Computed values

| crystal | symmetry | case | theory | remark | result |
|---|---|---|---|---|---|
| AcCuTeO6 | P312 | sheared by +2.4% between the [11-20] and [0001] axes | HSE06 | - | ⟨dNN⟩ 1.987 Å; minimum distance from O to its nearest neighbors 1.916 Å; d_max from O to its first coordination shell 1.986 Å |
| Mo2IrSi3 | P4/mmm | +3% (110) biaxial strain, out-of-plane dimension fixed | r2SCAN | - | ⟨dNN⟩ 2.610 Å; minimum distance from Ir to its nearest neighbors 2.648 Å; d_max from Ir to its first coordination shell 2.700 Å |
| Na2Ga2O2SSe | Pm | +2% (001) biaxial strain, out-of-plane dimension fixed | r2SCAN | - | ⟨dNN⟩ 2.112 Å; minimum distance from Na to its nearest neighbors 2.369 Å; d_max from Na to its first coordination shell 2.405 Å |
| SrIn2Se4 | I422 | keeping the CaIn2Se4 lattice | r2SCAN | - | ⟨dNN⟩ 2.693 Å; ⟨dNN⟩ (Sr site, 8-fold coordination) 3.261 Å |
| Co2HfGa | P4/mmm | +3% biaxial strain in the (001) plane, other dimensions held | r2SCAN | - | ⟨dNN⟩ 2.651 Å; minimum distance from Ga to its nearest neighbors 2.651 Å; d_max from Ga to its first coordination shell 2.935 Å |
| CuInSiS4 | I-4 | keeping the CuInSiSe4 lattice | r2SCAN | - | ⟨dNN⟩ 2.261 Å; ⟨dNN⟩ (S site, 3-fold coordination) 2.382 Å |
| GaAl4N2As3 | R3m | +1.5% biaxial strain in the (0001) plane, other dimensions held | r2SCAN | - | ⟨dNN⟩ 2.166 Å; minimum distance from N to its nearest neighbors 1.873 Å; d_max from N to its first coordination shell 2.194 Å |
| Sc2YAlN4 | P4mm | keeping the Sc2InAlN4 lattice | HSE06 | - | ⟨dNN⟩ 2.093 Å; ⟨dNN⟩ (Y site, 6-fold coordination) 2.255 Å |
| Ag2CdSnS4 | I-42m | on the lattice of Ag2ZnSnS4 | r2SCAN | - | ⟨dNN⟩ 2.428 Å; ⟨dNN⟩ (Cd site, 4-fold coordination) 2.495 Å |
| PbBr3 | C2/m | sheared by +3.38% between the [100] and [010] axes | r2SCAN+rVV10 | - | ⟨dNN⟩ 2.860 Å; minimum distance from Pb to its nearest neighbors 2.978 Å; d_max from Pb to its first coordination shell 3.237 Å |
| CsKCd2As2 | P4mm | keeping the RbKCd2As2 lattice | r2SCAN | - | ⟨dNN⟩ 3.026 Å; ⟨dNN⟩ (Cs site, 9-fold coordination) 3.643 Å |
| Mn4GaAl | Cmmm | -3.6% (001) biaxial strain, out-of-plane dimension fixed | r2SCAN | - | ⟨dNN⟩ 2.319 Å; minimum distance from Ga to its nearest neighbors 2.413 Å; d_max from Ga to its first coordination shell 2.751 Å |
| Pb2Sn3HgSe6 | Cm | keeping the Pb2Sn3HgS6 lattice | r2SCAN | - | ⟨dNN⟩ 2.771 Å; ⟨dNN⟩ (Se site, 6-fold coordination) 2.974 Å |
| MoCoSi | P-62m | keeping the TiCoSi lattice | r2SCAN | - | ⟨dNN⟩ 2.365 Å; ⟨dNN⟩ (Mo site, 15-fold coordination) 2.806 Å |
| MgZn5S5Se | P3m1 | on the lattice of CdZn5S5Se | r2SCAN | - | ⟨dNN⟩ 2.367 Å; ⟨dNN⟩ (Mg site, 4-fold coordination) 2.431 Å |
| hexagonal Ga2S3 | - | +1% biaxial strain parallel to (0001) | r2SCAN | doubtful: two programs disagree under PBEsol | ⟨dNN⟩ 2.250 Å; minimum distance from Ga to its nearest neighbors 2.206 Å |